Yb3Co2H12 (space group P-3m1) | HSE | calculated smallest valence-to-conduction band separation at the same k-point 1.29 eV
CsLiSrBr4 (space group P21/m) | r2SCAN+rVV10 shifted to the HSE06 gap | absorption threshold for vertical transitions at α = 1 μm⁻¹ 5.67 eV | calculated absorption onset energy minus bandgap 0.23 eV | absorption threshold for vertical transitions at α = 10 μm⁻¹ 6.45 eV | optical absorption coefficient for vertical transitions at a wavelength of 589 nm 0.00 per μm | ideal PCE at 0.5 μm absorber thickness (direct transitions only) 0.0 %
Rb4Sc3UTe8 (space group R-3m) | r2SCAN+rVV10 | effective mass of holes in the a–b plane 1.9 m₀
Zr2Mn4Al3C3 (space group C2/c) | r²SCAN | maximum spin moment within an atomic sphere 2.27 μB | min E(other magnetic orders) − min E(altermagnetic orders) -13 meV per magnetic atom